First-principles data

Task: estimate the DFT-HSE06 result for Mg3SeS2 [Cc, monoclinic].
Answer: calculated Eg^dir 4.14 eV

Task: estimate the r2SCAN+U+rVV10 result for Ba2CuScO4 [P4/mmm].
Answer: calculated Eg^dir 2.72 eV

Q: What does DFT-HSE06 give for AgScTe2 [P-421m]?
A: The calculated Eg^dir is 1.06 eV.

Q: What does DFT-HSE06 give for LiSrSb [Pnma, orthorhombic]?
A: The calculated Eg^dir is 1.18 eV.

Q: What does DFT-HSE06 give for Pb4Hf3TeO13 [R3m, rhombohedral]?
A: The calculated Eg^dir is 3.22 eV and the calculated band gap with SOC is 2.36 eV.

Task: estimate the DFT-HSE06 result for CaSn4Te5 [I4/mmm, tetragonal].
Answer: calculated Eg^dir 0.56 eV, volumetric mass density 5.92 g/cm³ and formation energy ΔEcp relative to the most competing phases 10 meV/atom

Task: estimate the DFT-HSE06 result for Hf3GeO8 [P-43m, cubic].
Answer: calculated Eg^dir 6.17 eV and calculated band gap with SOC 6.14 eV

Q: What does r2SCAN+U give for MgV2O4 [I41/a]?
A: The calculated Eg^dir is 1.57 eV.